Calculated properties

PbSi2C3 in Imm2, (100) surface, 8.2 Å film
functional: PBE
E<sub>vac</sub> − E<sub>F</sub>: 4.93 eV

TiNbRu<sub>2</sub> in Fm-3m, no. 225, (110) surface, 4.4 Å thick film
functional: r2SCAN
E<sub>vac</sub> − E<sub>F</sub>: 4.33 eV

VNbC<sub>2</sub> in R-3m, no. 166, (10-10) surface, 5.3 Å thick film
functional: PBEsol
E<sub>vac</sub> − E<sub>F</sub>: 3.97 eV

SnSi2 in I41/amd, (110) surface, 5.2 Å film
functional: r2SCAN
E<sub>vac</sub> − E<sub>F</sub>: 4.35 eV